Calculations on rutile tungsten(IV) oxide with DFT (PBEsol) yield a density of 10.91 g/cm³, a mean distance to the nearest neighbour of 1.964 Å, a lattice constant a of 4.954 Å, a lattice constant c of 2.677 Å and a mean distance from the W site to its 6 nearest neighbours of 2.014 Å. In the lab, WO2 (δ, P21/c) shows a density of 10.82 g/cm³ (theoretical (X-ray) density).